Simulation summary

ordered InSe$_{0.5}$S$_{0.5}$ [P6$_{3}$mc, hexagonal], sheet, 2-layer / rVV10 / cleavage energy E$_{cl}$ 0.3 J m-2
Mg5ZnGa4 [P4/mmm], (110) surface, 4.7 Å film / r2SCAN+SOC (remark: doubtful: it includes the strain energy of another functional's geometry) / γ$_{surf}$ 0.7 J m-2
MoN [P6$_{3}$/mmc, hexagonal], Cl atom occupying a N lattice site, doped with 25% chlorine / DFT (r2SCAN) / N(E) within ~0.4 eV of E$_{F}$ 0.483 states/eV per atom
MnPt$_{6}$Ni$_{5}$ [P2/m, monoclinic] / DFT (PBEsol) / atomic volume 13 A^3/atom
ZrPdSb [Pnma, orthorhombic] / OFR2 / N(E) within ~0.4 eV of E$_{F}$ 0.506 states/eV per atom
In$_{3}$AlN$_{2}$As$_{2}$ [Pm, monoclinic], neutral As-on-Al antisite defect (4-fold site), pure-element reservoirs, 32-atom supercell / DFT (PBEsol) / defect formation enthalpy ΔH$_{f}$ 1.9 eV
La$_{3}$PdCu$_{3}$ [C2, monoclinic], Ba atom occupying a La lattice site (12-fold site), sublattice concentration 1/15 / SOGGA11 (remark: doubtful: it includes the strain energy of another functional's geometry) / substitution energy 0.1 eV
Sc3AlTe6 [R-3] / SevenNet-l3i5 (machine-learned potential) / formation energy from the elements -1.0 eV/atom
CaMg$_{2}$PBi [P3m1, trigonal], neutral missing Bi atom, 45-atom simulation cell / hybrid DFT (HSE06) / computed largest gap near E$_{F}$ 1.293 eV / computed E$_{LUMO}$ − E$_{HOMO}$ 0.000 eV
Zn4P6N12S [I-43m], Sn substituting for P, 1 in 12 / DFT (r2SCAN) / total spin magnetic moment of the cell 1 μB / largest on-site spin moment 0.068 μB
UCuPO [P4/nmm], (100) surface, 5.6 Å film / DFT (PBEsol) / γ$_{surf}$ 1.7 J m-2
Sc$_{2}$CrC$_{2}$ [C2/m, monoclinic] / MACE-MPA-0 (machine-learned potential) / Hill-averaged shear modulus G$_{H}$ 71.73 GPa / Hill-averaged Young's modulus 179.8 GPa / maximum zone-centre vibrational frequency of the computational cell 677.3 1/cm / Poisson's ratio (Hill) 0.253 / longitudinal sound velocity v$_{l}$ (polycrystalline) 7.284 km s⁻¹ / polycrystalline transverse sound velocity 4.187 km s⁻¹
TiO$_{2}$, (001) film, roughly 7 angstroms thick / hybrid DFT (HSE06) / computed smallest direct gap 3.195 eV
Mg$_{2}$Pt$_{3}$Al (010) [Cmmm, orthorhombic], 6.2 Å thin film / hybrid DFT (HSE06) (remark: doubtful) / N(E) within ~0.2 eV of E$_{F}$ 0.267 states/eV per atom
Y$_{4}$CSeS$_{2}$ [P2/m, monoclinic], P atom occupying a Se lattice site, doped with 16.7% phosphorus / DFT (r2SCAN) / N(E) within ~0.4 eV of E$_{F}$ 0.271 states/eV per atom
Mo$_{2}$Sb$_{3}$ (100) [C2/m, monoclinic], 11.8 Å thin film / DFT (LDA) / work function Φ 5.0 eV
Tl$_{3}$BS$_{3}$ [P2$_{1}$/m, monoclinic], As atom occupying a S lattice site (site 2 of 2), sublattice concentration 1/12 / hybrid DFT (HSE06) / computed largest gap near E$_{F}$ 0.861 eV / computed E$_{LUMO}$ − E$_{HOMO}$ 0.000 eV
Ag$_{4}$InBi [F$\bar{4}$3m, cubic], Cd atom occupying an In lattice site, sublattice concentration 1/4 / hybrid DFT (HSE06) (remark: doubtful: it includes the strain energy of another functional's geometry) / substitution energy 0.1 eV
VRh$_{2}$Ga [P4/mmm, tetragonal], Cu atom occupying a Rh lattice site, sublattice concentration 1/16 / PET-OMAD-S (machine-learned potential) / substitution energy 1.3 eV
MnZrS3 [P21/m], (001) surface, 14.4 Å film / DFT (PBEsol) / net magnetic moment μ 1.0 μ_B/atom
NiBiF$_{5}$ [C2/c, monoclinic], Pb atom occupying a Bi lattice site, sublattice concentration 1/4 / DFT (PBEsol) (remark: not the ground state; doubtful: the moment doesn't fit the electron count, so bands are partly filled on this k-mesh) / total spin magnetic moment of the cell 7.338 μB / largest on-site spin moment 1.661 μB
ordered CdSe$_{0.5}$Te$_{0.5}$ (010) [Pmn2$_{1}$, orthorhombic], 8.9 Å thin film / DFT (LDA) / IP 5.7 eV
Mg$_{5}$IrPt$_{4}$ [P4/mmm, tetragonal], neutral missing Ir atom, 40-atom simulation cell / HSE03 / N(E) within ~0.4 eV of E$_{F}$ 0.252 states/eV per atom
Y$_{2}$CSe [P6$_{3}$/mmc, hexagonal], Si atom occupying a C lattice site, sublattice concentration 1/8 / PET-MAD-S 1.6+D3(BJ) (machine-learned potential) / substitution energy 0.8 eV